r2SCAN predicts that a complex of Ta at the Zr position and Al at the Zr position (TaZr–AlZr) in monoclinic ZrO2 (charge 0, atom: O with 1 Al at 2.02 Å, 1 Ta at 2.05 Å and 1 Zr at 2.15 Å, 2.0 Å from the defect) has a ground-state q_Bader(O) of -1.35 e and a Δq_Bader(O) relative to the pristine bulk of -0.05 e.
r2SCAN+rVV10 predicts that the ligand transfer F* + AlH(CH3)2 → H* + AlF(CH3)2, which hands H to a top La atom (originally bonded to 9 F) on (0001) facet of LaF3 (1.33 nm² surface cell) (remark: not checked against measurements; a ligand lies under the surface in that form) has an energy of the separated products relative to the separated reactants, in the most stable surface configuration found of 0.35 eV.